DFT results

When the (11-20) surface of Ba2AgCu (R3m) (9.2 Å film) is calculated with DFT-PBEsol, the electron work function is 2.64 eV.

We ran r2SCAN+D3(BJ)-ATM+SOC on a (010)-oriented surface of Y₂IrSi (Amm2, orthorhombic) (8.3-Å-thick slab) and found that its electron work function is 3.53 eV.

When the (001) surface of NbGa (I41/amd) (4.9 Å film) is calculated with DFT-PBEsol, the electron work function is 4.01 eV.

When a (112̄0) surface slab of YScAu₂Ga₂ (t ≈ 9 Å, outermost Au atoms replaced with Hg) is calculated with DFT-PBEsol, the electron work function is 4.48 eV.

When a (101̄0)-oriented surface of Y₆Ga₂Al (P6̄2m, hexagonal) (6.7-Å-thick slab) is calculated with DFT-PBEsol, the electron work function is 3.05 eV.

We ran BLYP on a (100) surface slab of Fe₂Pd₃Ni (~12 Å thick ({112} of the parent tetragonal lattice), outermost Fe replaced by Ru) and found that its electron work function is 3.90 eV.

We ran HISS on a (010)-oriented surface of AgSnMnTe₃ (P2₁/m, monoclinic) (8.1-Å-thick slab) and found that its electron work function is 5.33 eV.

We ran HSE06+D3(BJ) on a two-dimensional structure of AgP₂F₁₂ (P1̄, triclinic) (layer count 2) and found that its electron work function is 10.34 eV.

When a (101̄0)-oriented surface of SrNiSi₂ (R3̄m, rhombohedral) (5.6-Å-thick slab) is calculated with TM, the electron work function is 3.42 eV.

We ran DFT-HSE06 on a (001)-oriented surface of Ag₄Cu (Cmcm, orthorhombic) (8.0-Å-thick slab) and found that its electron work function is 3.95 eV.

We ran DFT-PBEsol on the (110) surface of TiNb2Mo (Fm-3m) (9.1 Å film) and found that its electron work function is 4.50 eV.

When a (110)-oriented surface of MgSc₂Zn (P4/mmm, tetragonal) (9.4-Å-thick slab) is calculated with DFT-PBEsol, the electron work function is 3.58 eV.

When a (010)-oriented surface of La₂YRhPd₂Sn₃ (Amm2, orthorhombic) (13.1-Å-thick slab) is calculated with BEEF-vdW, the electron work function is 2.95 eV.

We ran r2SCAN+rVV10 on the (100) surface of V5Cr4 (I4/mmm) (8.7 Å film) and found that its electron work function is 4.19 eV.

We ran DFT-PBEsol on a (010) surface slab of IrGa₂O₆ (film thickness ~10 Å, plane indexed on the ordered lattice, Se replacing the outermost O atoms) and found that its electron work function is 5.47 eV.

We ran DFT-r2SCAN on a (110)-oriented surface of CaZn (Pm3̄m, cubic) (10.2-Å-thick slab) and found that its electron work function is 3.09 eV.